DFT results

## Cs₄AuHCl₂ (P2/m), +1.5% uniaxial strain along [010]
DFT (r2SCAN) results
atomic volume: 42.7 Å³ per atom

## K₂OsO₂Br₃Cl (Fmm2)
r²SCAN+D3(BJ)-ATM results
formation energy per atom: -1.41 eV/atom

## inverse Heusler Mn2RuSn (F-43m), -0.5% biaxial strain in the (111) plane
DFT (r2SCAN) results
atomic volume: 15.6 Å³ per atom

## Sc₃PtNi₂ (P4/mmm)
MACE-MPA-0 (machine-learned potential) results
lowest zone-centre optic mode frequency (negative when imaginary): 75.08 cm⁻¹